DFT results

According to HSE06@PBE, a 2D sheet of monoclinic ZrHfO4 (C2/m, no. 12) (2-layer-thick film) has an electron affinity of 2.7 eV.
According to MACE-MPA-0 (machine-learned potential), Be2ZnCdO4 (Pm) has an energy of formation of -2.0 eV/atom.
According to LDA, Mn at a substitutional site (Mn_Nb) in body-centered cubic Nb (Mn doping level: 3.12%) has a density of states within about 0.4 eV of the Fermi level of 1.212 states/eV per atom.
At the PBEsol level, P-site B (B_P) in orthorhombic CoMnP (Pnma, no. 62) (B doping level: 12.5%) shows a lattice constant a of 5.675 Å, a lattice constant b of 3.402 Å, a lattice constant c of 6.557 Å, a mean distance from the doped site to its 9 nearest neighbours of 2.238 Å and a change in volume per atom of -2.495 %.